Simulation summary

Calculations on the second transition state (TS2) on the pathway in which OH⁻ attacks GeH<sub>2</sub>(SiH<sub>3</sub>)-SiH<sub>3</sub> (a cluster representing SiGe) in water and breaks its Ge–Si bond (no further explicit waters, etchant at 1 mol/L, direct path with no adduct; at this point: H transfer) with ωB97M-V/SMD//B3LYP-D4 yield a net atomic charge of the germanium centre from intrinsic atomic orbitals of 0.64 e and a net atomic charge of the leaving Si from IAO population analysis of 0.09 e.
With ωB97M-V/SMD//B3LYP-D4, we obtain for the intermediate in the aqueous cleavage of the Ge-Ge bond of GeH3-GeH3 (a cluster model of germanium) by water (helped by H3PO4) (3 further explicit waters, etchant at 1 mol/L, direct path with no adduct; at this point: with the bond broken and a new group on the center) a net atomic charge of the germanium centre from intrinsic atomic orbitals of 0.83 e, a net atomic charge of the leaving Ge from IAO population analysis of -0.28 e and a Ge–O Wiberg index for the newly created bond of 0.67.